AlB2Sb3 (P-3m1) / r²SCAN+D3(BJ) / density of states within about 0.4 eV of the Fermi level 0.343 states/eV per atom
Ta$_3$Ir$_2$Co$_6$Al (Cm, #8), pressurized to 12 GPa / GGA-PBEsol / density of states within about 0.4 eV of the Fermi level 1.057 states/eV per atom
Ti$_2$TaWAl$_8$ (Imm2, #44), under uniaxial strain of +0.75% in the [100] direction / GGA-PBEsol / density of states within about 0.4 eV of the Fermi level 0.502 states/eV per atom / energy relative to the unstrained cell 0.414 meV/atom / uniaxial stress, positive in tension 1.137 GPa
SnPbGeSi (Pmm2), +3% biaxial strain in the (001) plane, other dimensions held / PW91 / density of states within about 0.4 eV of the Fermi level 0.121 states/eV per atom
Ta$_2$NbCo$_9$ (P-3m1, #164), pressurized to 5 GPa / LDA / density of states within about 0.4 eV of the Fermi level 1.041 states/eV per atom
La3Rh2 (R-3) / r²SCAN / density of states within about 0.4 eV of the Fermi level 0.785 states/eV per atom
Hf3VS8 (P2/m) / LDA / density of states within about 0.4 eV of the Fermi level 0.323 states/eV per atom / spin polarisation near the Fermi level 61.61 % / largest spin moment on one atom 0.969 μB
AuAg$_{12}$In$_3$ (Pmmm, #47) / WC / density of states within about 0.4 eV of the Fermi level 0.297 states/eV per atom
NiAuIn$_2$ (P2/m, #10), -1.5% (100) biaxial strain / GGA-PBE / density of states within about 0.4 eV of the Fermi level 0.386 states/eV per atom / mean in-plane stress, positive in tension -1.698 GPa
HfTi$_2$VO$_8$ (P-4m2, #115) / optB88-vdW / density of states within about 0.4 eV of the Fermi level 0.252 states/eV per atom / spin polarisation near the Fermi level 87.39 % / largest spin moment on one atom 0.904 μB
Nb$_2$W$_2$S$_5$Se$_3$ (P3m1, #156) / rSCAN (remark: doubtful) / density of states within about 0.4 eV of the Fermi level 0.356 states/eV per atom
K$_3$Ta$_2$NbS$_9$ (P4/mmm, #123) / GGA-PBE / density of states within about 0.4 eV of the Fermi level 0.314 states/eV per atom
V$_2$Al$_5$ (P4/mbm, #127), +0.5% (001) biaxial strain / LAK / density of states within about 0.4 eV of the Fermi level 0.514 states/eV per atom
Sc3HfIr8 (R3m) / r²SCAN / density of states within about 0.4 eV of the Fermi level 0.732 states/eV per atom
HfNbIr$_2$O$_8$ (C2/m, #12), ε = +2% along [001], all other strain components zero / SCAN / density of states within about 0.4 eV of the Fermi level 0.277 states/eV per atom
Co$_4$B$_3$ (C2/c, #15), -1.5% (100) biaxial strain / GGA-PBE / density of states within about 0.4 eV of the Fermi level 0.946 states/eV per atom / spin polarisation near the Fermi level -23.89 % / largest spin moment on one atom 0.307 μB / energy relative to the unstrained cell 5.115 meV/atom / mean in-plane stress, positive in tension -6.575 GPa
MnFe3Ni3Co (Pmm2), at 6 GPa / GGA-PBEsol / density of states within about 0.4 eV of the Fermi level 1.244 states/eV per atom / spin polarisation near the Fermi level -23.28 % / largest spin moment on one atom 2.693 μB
Si$_3$CGe$_2$ (Cm, #8), +1% (010) biaxial strain / r²SCAN / density of states within about 0.4 eV of the Fermi level 0.118 states/eV per atom
Zr$_2$WVO$_8$ (Cmmm, #65), -1.5% (001) biaxial strain / r²SCAN / density of states within about 0.4 eV of the Fermi level 0.321 states/eV per atom / spin polarisation near the Fermi level 72.35 % / largest spin moment on one atom 1.889 μB / energy relative to the unstrained cell 6.066 meV/atom / mean in-plane stress, positive in tension -5.135 GPa
Nb$_3$HfO$_8$ (C222, #21) / WC (remark: doubtful) / density of states within about 0.4 eV of the Fermi level 0.382 states/eV per atom
NiMn (P4/mmm, #123) / LDA (remark: doubtful: the run may have ended in a false, metastable or unconverged electronic or spin state) / density of states within about 0.4 eV of the Fermi level 1.181 states/eV per atom / largest spin moment on one atom 2.154 μB
La$_2$Mn$_3$Ir$_3$Ge$_4$ (P2/m, #10), under biaxial strain of +1.5% in the (001) plane, other dimensions fixed / GGA-PBE / density of states within about 0.4 eV of the Fermi level 0.615 states/eV per atom / spin polarisation near the Fermi level -30.15 % / largest spin moment on one atom 3.154 μB
W3ReSe6Te2 (Pmm2) / r²SCAN / density of states within about 0.4 eV of the Fermi level 0.214 states/eV per atom
Si$_8$CGe$_7$ (Amm2, #38), under uniaxial strain of -2% in the [100] direction / LDA / density of states within about 0.4 eV of the Fermi level 0.067 states/eV per atom